Simulation summary

Task: estimate the MS2 result for cubic perovskite KMnF3 (space group Pm-3m, #221).
Answer: single-crystal elastic constant C33 123 GPa, single-crystal elastic constant C44 24.1 GPa and single-crystal elastic constant C66 24.1 GPa
Experiment gives it a C44 of 25.6 GPa (cubic, single crystal, Brillouin scattering).